At the r²SCAN ΔSCF on r²SCAN+rVV10 geometries level, a Ni atom (in C3NiO3; bonded to 3 C, and to 3 Ir of the surface) of the adsorbed product of the step Ni(CO)4 → Ni(CO)3* + CO* on bare (111)-oriented iridium surface (coverage = 0.98/nm2) (remark: not checked against measurements; the product may have lower forms; less sure for a transition metal in a compound) shows a XPS chemical shift of Ni 2p3/2 vs. Ni bonded to 4 C in Ni(CO)₄(g) (adsorbate-free surface work function added) of -3.32 eV, an initial-state Ni 2p3/2 binding energy shift (vs. Ni bound to 4 C in gaseous Ni(CO)₄, work function of the adsorbate-free surface added) of -0.80 eV and a final-state (FS) term of the Ni 2p3/2 CLS (ref. Ni bound to 4 C in Ni(CO)₄ gas, adsorbate-free surface WF added) of -2.52 eV.
At the r²SCAN ΔSCF on r²SCAN+rVV10 geometries level, a Ni atom (in C5H5Ni; bonded to 5 C, and to O of the surface) of the adsorbed product of the step O-H* + NiCp2 → O-Ni(C5H5)* + CpH on low-cristobalite SiO₂ (101) facet terminated by single silanols at 4.9/nm² (coverage = 0.61/nm2) (remark: not checked against measurements; the product may have lower forms; less sure, as electrons probably drifted into a level that the hole pulls down; about the mean of a spin-split line; functionals disagree widely; less sure for a transition metal in a compound) shows a Ni 2p3/2 binding energy shift relative to Ni bonded to 4 C in gas-phase Ni(CO)₄ of -1.21 eV and a Ni 2p3/2 BE shift due to final-state effects, referenced to Ni with 4 bonded C neighbors in Ni(CO)₄ vapor of -0.46 eV.
According to PBEsol ΔSCF on r²SCAN+rVV10 geometries, a surface Ni atom (bonded to 9 Ni, and to Co of the adsorbate; 0.1 Å below the adsorbate-free surface's top heavy atom) beside the adsorbed product of the step CoCp(CO)2 → Co(C5H5)(CO)* + CO* on bare (111)-oriented nickel surface (coverage = 1.20/nm2) (remark: its lab check passed, but had no case like this; the product may have lower forms; about the mean of a spin-split line) has a ΔBE(Ni 2p3/2) vs. the substrate peak of 0.00 eV.